[LDA] Hf₀.₅Zr₀.₅O₂ (polar orthorhombic, No. 29) doped with Ge and Ti on 6.25% and 6.25% of the cation sites respectively, no applied stress, one quasirandom Hf₁₄Zr₁₄Ge₂Ti₂O₆₄ supercell, single-domain homogeneous reversal by way of the T phase (P4_2/nmc) (remark: not checked against measurements): ferroelectric switching energy barrier = 32.4 meV per formula unit, ΔE(reversed − initial), same dopant site occupancy = 8.3 meV per formula unit, spontaneous polarization P_s (half the switched charge along c) = 48.4 μC cm⁻²
[LDA] wurtzite-type AlN with gallium substituted on 4.17% and lanthanum on 4.17% of the cation sites, stress-free, one Al₄₄Ga₂La₂N₄₈ SQS, homogeneous ferroelectric reversal along the path through the layered-hexagonal nonpolar reference (remark: not checked against measurements): ferroelectric switching energy barrier = 236.0 meV per formula unit, ΔE(reversed − initial), same dopant site occupancy = 1.1 meV per formula unit, spontaneous polarization P_s (half the switched charge along c) = 132.5 μC cm⁻²
[r²SCAN+rVV10] polar orthorhombic (Pca21) Hf0.5Zr0.5O2 with Sr on 6.25% of the cation sites and compensating vacancies on 3.12% of the O sites, (001) film at +2% biaxial strain, one quasi-random Hf15Zr15Sr2O62 cell, uniform polarization reversal with oxygen crossing the cation planes, through Pbcm (remark: not checked against measurements): ferroelectric switching energy barrier = 135.5 meV per formula unit, ΔE(reversed − initial), same dopant site occupancy = 1.0 meV per formula unit, spontaneous polarization P_s (half the switched charge along c) = 65.2 μC cm⁻²
[HSE06 on r²SCAN+rVV10 geometries] polar orthorhombic (Pca21) Hf0.75Zr0.25O2 with Ba on 3.12% of the cation sites and compensating vacancies on 1.56% of the O sites, stress-free, one quasi-random Hf23Zr8BaO63 cell, uniform polarization reversal with oxygen crossing the cation planes, through Pbcm (remark: not checked against measurements): ferroelectric switching energy barrier = 177.1 meV per formula unit
[HSE06 on r²SCAN+rVV10 geometries] oxygen-deficient wurtzite Zn₀.₆₇Mg₀.₃₃O (4.17% of O sites vacant, no charge compensation), stress-free, one Zn₃₂Mg₁₆O₄₆ SQS, homogeneous ferroelectric reversal along the path through the layered-hexagonal nonpolar reference (remark: not checked against measurements): ferroelectric switching energy barrier = 75.3 meV per formula unit
[HSE06 on r²SCAN+rVV10 geometries] Pca2₁ ZrO₂, (011) film under -3% biaxial strain, lowest of the unconstrained polarization-reversal paths found, 32 f.u. reversed (remark: not checked against measurements; the path passes a structure below both polar states): ferroelectric switching energy barrier = 8.9 meV per formula unit
[r²SCAN+rVV10] Ga-doped polar orthorhombic ZrO₂ (Pca2₁) with Ga on 6.25% of cation sites and charge-compensating vacancies on 1.56% of O sites, -1% biaxially strained (001) film, disorder represented by a single Zr₃₀Ga₂O₆₃ SQS, concerted polarization flip, polar and spacer layers exchanging roles (remark: not checked against measurements): ferroelectric switching energy barrier = 32.6 meV per formula unit, ΔE(reversed − initial), same dopant site occupancy = 25.9 meV per formula unit, spontaneous polarization P_s (half the switched charge along c) = 46.6 μC cm⁻²
[r²SCAN+rVV10] cation–anion codoped Pca2₁ HfO₂ (Al on 6.25% of cation sites, H on 3.12% of anion sites), no applied stress, one quasirandom Hf₃₀Al₂O₆₂H₂ supercell, single-domain homogeneous reversal by way of the T phase (P4_2/nmc) (remark: not checked against measurements; the tetragonal structure is distorted): ferroelectric switching energy barrier = 72.9 meV per formula unit, ΔE(reversed − initial), same dopant site occupancy = 37.4 meV per formula unit, spontaneous polarization P_s (half the switched charge along c) = 49.4 μC cm⁻²
[HSE06 on r²SCAN+rVV10 geometries] HfO₂ (polar orthorhombic, No. 29) doped with Al and Mo on 6.25% and 3.12% of the cation sites respectively, mechanically free, single SQS configuration Hf₂₉Al₂MoO₆₄, uniform polarization flip, spacer layers turn polar and polar layers turn into spacers (remark: not checked against measurements; may be too low, as this method's own top may lie elsewhere): ferroelectric switching energy barrier = 8.9 meV per formula unit
[PBEsol] wurtzite AlN with Zn on 16.7% of the cation sites and Hf on 16.7% of the cation sites, (0001) film at +1% biaxial strain, one quasi-random Al32Zn8Hf8N48 cell, uniform polarization reversal through the layered hexagonal structure (remark: not checked against measurements): ferroelectric switching energy barrier = 224.6 meV per formula unit, ΔE(reversed − initial), same dopant site occupancy = -7.7 meV per formula unit, spontaneous polarization P_s (half the switched charge along c) = 113.6 μC cm⁻²
[LDA] wurtzite-type AlN with indium substituted on 16.7% and yttrium on 16.7% of the cation sites, stress-free, one Al₃₂In₈Y₈N₄₈ SQS, homogeneous ferroelectric reversal along the path through the layered-hexagonal nonpolar reference (remark: not checked against measurements): ferroelectric switching energy barrier = 223.9 meV per formula unit, ΔE(reversed − initial), same dopant site occupancy = 0.1 meV per formula unit, spontaneous polarization P_s (half the switched charge along c) = 118.4 μC cm⁻²
[r²SCAN+rVV10] Y-doped polar orthorhombic HfO₂ (Pca2₁) with Y on 6.25% of cation sites and charge-compensating vacancies on 1.56% of O sites, (001) film, -3% biaxial strain, Hf₃₀Y₂O₆₃ SQS cell, homogeneous polarization switching via Pbcm with O crossing the cation planes (remark: not checked against measurements): ferroelectric switching energy barrier = 126.8 meV per formula unit, ΔE(reversed − initial), same dopant site occupancy = 2.4 meV per formula unit, spontaneous polarization P_s (half the switched charge along c) = 66.4 μC cm⁻²